Relaxed structures from a DFT study of interstitial C near the interface of Al2O3 on 4H-SiC(0001)

They can include metastable forms and reference structures, such as a clean host or a free molecule. Learned potentials proposed many of the starting structures, and made any amorphous part.

A periodic cell (Al100C151H8O162Si150), relaxed in HSE06:
571
Lattice="10.6706 11.0892 0 -11.5242 11.0892 0 0.2194 0.2714 24.2736" pbc="T T T"
C -3.359 11.877 0.13
C 7.739 11.878 0.128
C -0.782 3.074 0.229
C -3.794 3.74 0.22
C -4.623 6.649 0.234
C 0.424 8.199 0.212
C -5.523 9.62 0.19
C 5.576 9.618 0.189
C -1.208 14.162 0.226
C -4.22 14.828 0.218
C -7.252 15.519 0.185
C 3.844 15.52 0.184
C -5.049 17.737 0.232
C 0 19.29 0.212
C 0.047 0.083 0.294
C -7.677 7.51 0.285
C 3.421 7.508 0.278
C -2.431 8.904 0.26
C -8.519 10.471 0.278
C 2.577 10.47 0.271
C -0.383 11.172 0.294
C -6.362 12.6 0.325
C 4.737 12.6 0.322
C -2.856 19.993 0.259
C 2.204 2.328 0.376
C 1.281 5.227 0.372
C -1.648 5.971 0.433
C 1.777 13.417 0.374
C 0.854 16.316 0.367
C -2.075 17.061 0.432
Si -2.502 2.513 0.797
Si -6.369 6.184 0.775
Si 4.729 6.183 0.773
Si -4.215 8.394 0.8
Si 6.884 8.393 0.798
Si -5.051 11.347 0.812
Si 6.047 11.347 0.808
Si -2.927 13.602 0.797
Si 5.17 14.353 0.849
Si 0.448 1.833 0.888
Si -3.377 5.442 0.91
Si 1.693 7.008 0.868
Si -7.188 9.203 0.911
Si 3.909 9.202 0.905
Si -10.234 9.891 0.888
Si 0.862 9.891 0.885
Si -2.109 10.673 0.862
Si 8.99 10.674 0.86
Si 0.022 12.921 0.888
Si -5.926 14.352 0.851
Si -3.803 16.53 0.909
Si 1.266 18.097 0.869
Si 2.625 4.047 1.007
Si -1.195 7.693 0.994
Si -8.045 12.153 0.991
Si 3.052 12.153 0.985
Si 2.197 15.137 1.004
Si -1.62 18.782 0.993
Si -0.402 4.733 1.058
Si -0.829 15.822 1.054
C -2.507 2.518 2.727
C -6.372 6.223 2.709
C 4.725 6.221 2.71
C -4.202 8.436 2.718
C 6.895 8.434 2.717
C -5.066 11.383 2.73
C 6.031 11.383 2.726
C -2.935 13.608 2.728
C 0.481 1.8 2.782
C -3.375 5.468 2.794
C 1.739 6.963 2.774
C -1.227 7.703 2.846
C -7.218 9.203 2.783
C 3.878 9.202 2.778
C -10.194 9.922 2.78
C 0.903 9.922 2.775
C -2.086 10.665 2.759
C 9.012 10.664 2.758
C -8.062 12.144 2.834
C 3.034 12.145 2.827
C 0.053 12.89 2.78
C -5.931 14.355 2.755
C 5.165 14.356 2.752
C 2.18 15.112 2.849
C -3.802 16.557 2.793
C 1.312 18.054 2.776
C -1.654 18.793 2.847
C 2.607 4.021 2.852
C -0.39 4.737 2.888
C -0.817 15.828 2.885
Si -1.239 1.3 3.395
Si -2.112 4.231 3.434
Si -5.09 4.995 3.389
Si 3.036 5.757 3.416
Si -2.948 7.202 3.41
Si -5.922 7.946 3.361
Si 5.174 7.946 3.357
Si -8.921 8.689 3.413
Si 2.173 8.688 3.407
Si -0.809 9.439 3.418
Si -3.792 10.16 3.38
Si 7.306 10.159 3.376
Si -6.763 10.908 3.417
Si 4.332 10.909 3.41
Si -9.779 11.644 3.421
Si 1.318 11.644 3.417
Si -1.666 12.389 3.394
Si -4.642 13.114 3.367
Si 6.455 13.116 3.363
Si -7.621 13.876 3.437
Si 3.475 13.877 3.433
Si -2.538 15.321 3.434
Si -5.516 16.082 3.389
Si 2.61 16.848 3.415
Si -3.375 18.29 3.408
Si -1.235 20.528 3.419
Si 0.9 3.508 3.463
Si 0.049 6.475 3.46
Si 0.473 14.598 3.46
Si -0.377 17.565 3.461
C -1.238 1.301 5.295
C 0.902 3.51 5.337
C -2.101 4.245 5.318
C -5.087 5.001 5.285
C 3.034 5.744 5.309
C 0.044 6.472 5.333
C -2.949 7.213 5.3
C -5.929 7.952 5.269
C 5.164 7.95 5.268
C -8.919 8.691 5.305
C 2.172 8.687 5.296
C -0.809 9.441 5.304
C -3.797 10.164 5.279
C 7.299 10.163 5.277
C -6.78 10.91 5.302
C 4.315 10.91 5.293
C -9.775 11.647 5.308
C 1.322 11.647 5.302
C -1.666 12.393 5.292
C -4.652 13.121 5.275
C 6.446 13.123 5.268
C -7.632 13.869 5.319
C 3.466 13.872 5.313
C 0.475 14.602 5.333
C -2.528 15.337 5.32
C -5.513 16.087 5.287
C 2.608 16.838 5.304
C -0.38 17.564 5.336
C -3.377 18.301 5.3
C -1.236 20.53 5.307
Si 0.469 1.785 5.937
Si 2.611 4.014 5.937
Si -0.389 4.743 5.943
Si -3.379 5.49 5.922
Si -6.355 6.236 5.921
Si 4.743 6.232 5.919
Si 1.748 6.966 5.937
Si -1.241 7.714 5.926
Si -4.229 8.445 5.917
Si 6.866 8.443 5.911
Si -7.207 9.183 5.921
Si 3.879 9.184 5.908
Si 0.898 9.922 5.928
Si -2.095 10.668 5.918
Si 9 10.666 5.917
Si -5.073 11.396 5.914
Si 6.021 11.401 5.902
Si -8.064 12.14 5.926
Si 3.032 12.143 5.919
Si 0.041 12.875 5.931
Si -2.955 13.613 5.925
Si 8.142 13.613 5.924
Si -5.921 14.361 5.918
Si 5.177 14.365 5.914
Si 2.185 15.109 5.931
Si -0.814 15.835 5.942
Si -3.807 16.578 5.924
Si 1.329 18.059 5.942
Si -1.669 18.802 5.926
Si 0.473 21.011 5.93
C 0.472 1.784 7.82
C 2.609 4.011 7.822
C -0.389 4.743 7.824
C -3.368 5.499 7.801
C 4.744 6.232 7.81
C 1.742 6.956 7.816
C -1.239 7.719 7.803
C -4.232 8.449 7.804
C 6.857 8.449 7.803
C -7.214 9.188 7.816
C 3.863 9.187 7.798
C 0.9 9.918 7.811
C -2.099 10.671 7.802
C 8.994 10.668 7.806
C -5.084 11.396 7.799
C 6.007 11.402 7.782
C -8.067 12.143 7.808
C 3.028 12.153 7.797
C 0.043 12.877 7.808
C -2.961 13.619 7.813
C 8.137 13.614 7.811
C -5.919 14.368 7.806
C 5.181 14.374 7.798
C 2.183 15.113 7.809
C -0.814 15.837 7.822
C -3.799 16.589 7.811
C 4.316 17.328 7.809
C 1.325 18.054 7.824
C -1.672 18.807 7.806
C 0.473 21.007 7.813
Si 2.184 2.285 8.445
Si -0.825 3.01 8.435
Si 4.32 4.504 8.437
Si -1.665 5.999 8.44
Si 3.446 7.454 8.424
Si 0.467 8.194 8.449
Si -2.527 8.945 8.436
Si 8.564 8.944 8.433
Si 5.566 9.683 8.412
Si -8.494 10.424 8.449
Si 2.593 10.443 8.449
Si -0.382 11.146 8.431
Si -3.39 11.89 8.439
Si 7.699 11.889 8.435
Si -6.354 12.639 8.422
Si 4.738 12.649 8.415
Si 1.753 13.39 8.431
Si -1.248 14.102 8.429
Si 6.883 14.88 8.45
Si 3.896 15.6 8.432
Si -2.091 17.084 8.441
Si 0.039 19.281 8.444
Si -0.812 22.232 8.433
Si 1.319 5.232 8.455
Si -4.644 6.723 8.451
Si 6.45 6.724 8.454
Si -5.507 9.674 8.458
Si -4.219 14.876 8.454
Si 0.896 16.33 8.455
Si 3.032 18.553 8.451
C -0.841 2.994 10.314
C -1.643 6.017 10.31
C -4.636 6.721 10.334
C 3.429 7.441 10.303
C 0.48 8.185 10.345
C 8.55 8.95 10.329
C -2.529 8.953 10.313
C 5.521 9.685 10.297
C -0.377 11.136 10.312
C -3.412 11.886 10.336
C 7.665 11.877 10.335
C -6.355 12.653 10.293
C 4.74 12.672 10.282
C 1.749 13.413 10.313
C -1.263 14.09 10.304
C -7.202 15.587 10.335
C 3.902 15.597 10.321
C -2.076 17.1 10.313
C 3.021 18.551 10.345
C 0.04 19.274 10.333
C -0.815 22.218 10.318
C 1.318 5.21 10.359
C 6.455 6.725 10.368
C -5.518 9.671 10.366
C -8.499 10.437 10.353
C 2.588 10.475 10.36
C -9.336 13.378 10.355
C -4.21 14.902 10.369
C 6.903 14.906 10.36
C 0.89 16.322 10.356
Si 0.462 1.775 10.896
Si 2.617 4.011 10.946
Si -0.42 4.735 10.934
Si 4.733 6.235 10.926
Si 6.812 8.491 10.911
Si 3.813 9.169 10.878
Si -2.101 10.671 10.902
Si 8.98 10.675 10.908
Si 5.927 11.397 10.945
Si 0.049 12.875 10.884
Si -2.971 13.607 10.894
Si 8.113 13.601 10.904
Si -5.906 14.364 10.922
Si 5.205 14.38 10.905
Si 2.194 15.123 10.937
Si -0.838 15.821 10.938
Si 4.331 17.325 10.935
Si -1.672 18.815 10.95
Si 0.467 20.987 10.946
Si -3.314 5.562 11.029
Si 1.736 6.925 10.959
Si -1.243 7.739 10.953
Si -4.225 8.436 10.995
Si -7.227 9.181 10.952
Si 0.9 9.91 10.962
Si -5.125 11.399 10.976
Si -8.043 12.165 10.953
Si 3.044 12.239 10.988
Si -3.735 16.634 11.038
Si 1.315 18.034 10.96
H 0.481 1.723 12.372
H 4.702 6.236 12.419
H 0.084 12.828 12.357
H 4.309 17.306 12.424
O -0.518 4.671 12.517
O 3.676 9.107 12.525
O -2.01 10.735 12.536
O 9.04 10.718 12.547
O -0.957 15.732 12.519
O 2.788 4.013 12.627
O 1.832 6.863 12.618
O -1.34 7.905 12.607
O -4.178 8.307 12.593
O -7.348 9.278 12.604
O 0.893 9.704 12.611
O 5.691 11.327 12.569
O -5.342 11.466 12.61
O -7.893 12.256 12.628
O 3.125 12.523 12.587
O 8.01 13.518 12.568
O -3.08 13.552 12.557
O -5.906 14.282 12.594
O 5.252 14.329 12.569
O 2.367 15.194 12.604
O 1.389 18.011 12.617
O -1.751 18.97 12.607
O 0.444 20.792 12.59
O -3.1 5.738 12.654
O -3.507 16.764 12.668
C 6.804 8.334 12.829
Al -2.982 7.435 13.55
Al 4.687 10.22 13.54
Al -6.848 10.849 13.486
Al -7.49 13.978 13.548
Al 3.66 14.017 13.499
O 6.001 8.854 13.633
Al -1.698 4.123 13.683
Al 2.07 8.445 13.66
Al -0.914 9.422 13.678
Al 9.129 12.152 13.738
Al -4.607 13.414 13.734
Al -2.144 15.114 13.661
Al -3.23 18.363 13.652
Al 1.61 19.587 13.659
Al -1.33 20.534 13.679
Al -1.936 12.087 13.773
Al 6.486 13.534 13.807
Al 2.557 5.376 13.947
Al 2.139 16.493 13.932
O -0.761 2.624 14.143
O -1.164 13.653 14.133
O -0.618 11.074 14.437
O 10.465 11.128 14.401
O -3.306 3.813 14.597
O -2.37 8.892 14.617
O 2.861 9.955 14.615
O -8.362 10.141 14.598
O -3.554 12.089 14.594
O 7.535 12.133 14.612
O -6.389 12.999 14.623
O -3.769 14.815 14.598
O -2.727 19.922 14.648
O 3.944 4.354 14.735
O 2.888 7.018 14.727
O 4.824 13.199 14.666
O 3.521 15.499 14.705
O 2.454 18.166 14.709
O 0.538 8.813 14.785
O 0.086 19.912 14.774
Al 1.115 10.91 14.859
Al -10.02 11.006 14.883
O -9.507 12.723 14.901
O 1.275 4.514 14.973
O 1.59 12.626 14.959
O 0.86 15.574 14.956
O -1.739 16.262 15.041
Al 0.71 2.767 15.076
O -1.302 5.254 15.058
O -5.939 10.453 15.142
Al 0.315 13.805 15.067
O -3.462 6.83 15.241
O 5.163 10.6 15.304
O -3.817 17.851 15.309
Al -3.119 5.162 15.741
Al -4.406 11.168 15.78
Al -3.54 16.158 15.753
Al 6.754 11.257 15.875
Al 0.163 5.474 15.992
Al -0.261 16.521 15.971
Al -7.273 9.601 16.065
Al -2.929 8.379 16.222
Al 3.825 9.619 16.169
Al -6.782 12.442 16.242
Al 4.349 12.416 16.169
Al -3.345 19.456 16.246
Al 4.033 15.443 16.385
Al -7.07 15.457 16.422
Al 2.853 7.146 16.483
Al 2.416 18.23 16.468
O 0.984 6.887 16.61
Al 0.39 8.613 16.623
O 0.588 10.61 16.641
O -10.522 10.659 16.636
O -0.57 13.455 16.645
O 0.54 17.959 16.574
Al -0.043 19.69 16.599
O -0.142 2.38 16.654
O -6.568 7.997 16.822
O 4.551 8 16.83
O -8.79 8.862 16.845
O -5.279 15.437 16.766
O 5.819 15.479 16.767
O 2.328 8.852 16.925
O -3.715 10.006 16.897
O 7.423 10.025 16.921
O -5.121 12.453 16.89
O 5.985 12.494 16.943
O -7.623 11.102 17.031
O 3.443 11.14 17.07
O -7.465 13.841 17.139
O 3.639 13.827 17.092
O -1.379 8.442 17.165
O 2.836 16.602 17.245
O -1.798 19.53 17.179
O -2.184 5.075 17.326
O 3.268 5.519 17.27
O -2.602 16.131 17.335
Al -0.194 11.992 17.535
Al 0.239 0.933 17.581
O 0.368 4.696 17.647
O -0.05 15.767 17.634
O -3.797 7.445 17.717
Al -4.67 14.006 17.708
Al 6.422 14.058 17.716
O -4.218 18.538 17.734
Al -1.047 3.568 17.77
Al -1.466 14.637 17.768
Al -9.174 10.421 17.86
Al 1.904 10.429 17.902
O -2.986 13.698 18.087
O 8.107 13.732 18.114
Al -5.464 7.774 18.197
Al 5.643 7.775 18.219
Al 1.9 5.152 18.428
Al -2.445 6.483 18.368
O -9.672 12.169 18.388
O 1.391 12.172 18.392
Al 1.486 16.222 18.411
Al -2.867 17.551 18.364
O -1.437 11.215 18.544
Al 2.864 13.154 18.521
O 9.661 11.227 18.561
Al -8.239 13.181 18.582
O 0.167 20.138 18.638
O 0.585 9.055 18.659
Al -3.96 10.304 18.684
Al 7.15 10.304 18.708
O -5.54 9.473 18.887
O 5.556 9.485 18.886
Al -1.192 9.061 18.994
Al -1.61 20.134 18.995
O -0.455 2.615 19.25
O 2.389 3.538 19.212
O 1.975 14.607 19.184
O -8.384 9.971 19.345
O -0.9 13.714 19.264
O -1.272 7.236 19.437
O 2.697 10.003 19.393
Al -2.366 12.541 19.404
Al 8.727 12.551 19.414
O -5.356 14.538 19.368
O 5.736 14.556 19.377
O -1.692 18.308 19.432
O 5.369 6.45 19.522
O -5.732 6.46 19.517
O -4.148 11.893 19.549
O -6.917 12.265 19.488
O 4.181 12.274 19.49
O -2.896 9.301 19.626
O 8.207 9.284 19.633
O 6.964 11.889 19.567
O 1.706 6.419 19.693
Al -6.778 10.455 19.675
Al 4.318 10.469 19.683
O 1.289 17.498 19.675
O -2.961 5.514 19.769
O -3.386 16.593 19.771
Al 1.367 19.494 19.844
Al 1.793 8.404 19.852
Al -4.617 5.122 19.953
Al -5.041 16.196 19.952
Al 1.021 2.829 20.129
Al 0.606 13.903 20.101
Al -5.606 13.132 20.466
Al 5.479 13.147 20.468
O -7.717 8.112 20.628
O 3.397 8.118 20.608
Al -1.668 6.285 20.935
Al -2.085 17.366 20.934
O -0.881 9.689 20.982
O -1.308 20.776 20.978
Al -6.661 6.88 21.063
Al 4.437 6.88 21.07
O -10.002 12.448 21.057
O 1.091 12.443 21.057
O 0.687 4.171 21.205
O -1.912 12.23 21.208
O 9.195 12.243 21.215
O 0.281 15.246 21.195
Al 1.508 5.803 21.437
Al -2.579 9.185 21.425
Al 8.524 9.178 21.429
O -6.585 10.315 21.441
O 4.522 10.316 21.446
Al 1.09 16.885 21.421
O 1.38 9.053 21.538
Al -0.372 11.349 21.506
Al 10.729 11.345 21.506
O 0.95 20.174 21.527
O 3.429 5.465 21.615
O -7.103 13.637 21.617
O 3.995 13.64 21.623
O 3.005 16.552 21.611
O -0.076 6.829 21.744
O -2.813 7.396 21.724
O -0.486 17.924 21.733
O -3.23 18.475 21.728
O -4.646 5.148 21.789
O -4.317 13.422 21.797
O 6.776 13.426 21.797
O -5.068 16.228 21.788
O -5.367 7.869 21.863
O 5.74 7.866 21.859
O -1.85 4.688 22.021
Al -8.066 9.323 22.05
Al 3.036 9.324 22.042
O 7.272 10.349 21.981
O -3.834 10.351 21.979
O -2.263 15.771 22.018
Al -8.537 12.525 22.142
Al 2.557 12.528 22.134
Al -3.268 12.023 22.388
Al 7.829 12.026 22.384
Al -3.44 3.954 22.527
Al -0.011 8.518 22.534
Al -5.35 9.586 22.5
Al 5.755 9.584 22.5
Al -3.856 15.04 22.526
Al -0.429 19.609 22.53
Al -4.21 6.782 22.581
Al -7.582 15.147 22.63
Al 3.513 15.148 22.63
Al -4.631 17.865 22.579
Al -0.257 4.213 22.744
Al -0.667 15.287 22.734
O 2.759 10.957 23.044
O 3.546 8.055 23.14
O -1.743 9.143 23.139
O -8.333 10.958 23.052
O -2.164 20.23 23.138
O 2.612 2.811 23.196
O 1.23 5.256 23.234
O -7.558 8.06 23.15
O -11.132 11.437 23.156
O -0.045 11.44 23.157
O 2.181 13.899 23.194
O 0.806 16.344 23.228
H -6.168 12.865 23.505
H 4.933 12.868 23.502
H -1.377 6.289 23.619
H -1.803 17.376 23.618
